First-principles data

Compound & Space group & System & lab value & Theory & Remark & Result \\
\hline
Heusler-type Mn3Si & - & - & ordered moment = 0.19 μB (D0_3, for Mn, 4.2 K, B/D sites) & r2SCAN+rVV10 & doubtful: the cell isn't fully relaxed & density of states within about 0.4 eV of the Fermi energy 0.513 states/eV per atom; spin polarization near the Fermi level 98.47 %; max. atomic spin moment m_s 2.970 Bohr magnetons \\
InGaAl3Sb5 & P1 & Si substituting for Sb (next to 2 Al and 2 In), 1 in 15 & - & N12 & - & computed maximum gap around the Fermi energy 0.599 eV; computed energy gap between occupied and unoccupied states 0.000 eV \\
iron gallium silicide Fe5Ga2Si & I4/mmm & - & - & vdW-DF2 & - & density of states within about 0.4 eV of the Fermi energy 0.808 states/eV per atom; spin polarization near the Fermi level 16.38 %; max. atomic spin moment m_s 1.973 Bohr magnetons \\
CoCu intermetallic & R-3m & (10-11) facet, t_film = 8.5 Å & - & DFT-HSE06 & - & magnetic moment per atom 0.97 Bohr magnetons per atom \\
InAuCuBi intermetallic & P3m1 & (11-20) facet, t_film = 4.3 Å & - & DFT-r2SCAN & - & avg. NN distance r_NN 2.640 Å; distance between the top and bottom atomic planes of the slab 2.535 Å; minimum nearest-neighbour distance 2.630 Å \\
magnesium palladium fluoride MgPdF4 & - & (010) film, thickness ≈ 13 Å, indexed as {110} in the underlying tetragonal cell, Br substituted for the outermost F & - & SG4 & - & density of states within about 0.2 eV of the Fermi energy 0.869 states/eV per atom \\
La2AgCu & P4/mmm & (110) surface, 5.2 Å film & - & HISS & - & computed band gap 0.00 eV \\
Sn3Ge3SeS3Te2 & Cm & - & - & DFT-PBEsol & - & computed band gap 0.17 eV \\
Nb2Pt & I4/mcm & (101) surface, 6.0 Å film & - & DFT-HSE06 & - & density of states within about 0.2 eV of the Fermi energy 0.833 states/eV per atom \\
CrAl2 intermetallic & - & (001) film, ~12 Å thick, outermost Al replaced by Mg & - & DFT-r2SCAN & - & magnetic moment per atom 1.03 Bohr magnetons per atom \\
Pd2Cu7 intermetallic & P-31m & (11-20) facet, t_film = 6.8 Å & - & MEAM (force field) & - & surface energy per unit area 1.41 J m-2 \\
Sc4CoPd2Zn & R-3m & - & - & r2SCAN+rVV10 & - & average volume per atom 17.1 Å3/atom \\
aluminum indium gallium telluride Al3InGa2Te6 & Cm & - & - & DFT-PBEsol & - & average volume per atom 25.3 Å3/atom \\
RuNi6Zn & P4/mmm & neutral Ni vacancy (next to 8 Ni and 4 Zn), 32-atom cell, from the pure elements & - & PET-OMat-S (machine-learned potential) & - & formation energy 1.28 eV \\
HfZr3O8 & I-42m & - & - & DFT-r2SCAN & - & mass density 7.157 g/cm³; avg. NN distance r_NN 2.064 Å; cell length a 5.081 Å; lattice constant c 10.43 Å; average distance from Hf to its 4 nearest neighbors 2.048 Å; average distance from Zr to its 4 nearest neighbors 2.078 Å \\
La2PtCu3Al4 & C222 & Pb substituting for Al (site 2 of 3), 1 in 12 & - & PET-OMat-S (machine-learned potential) & - & substitution energy E_sub 0.56 eV \\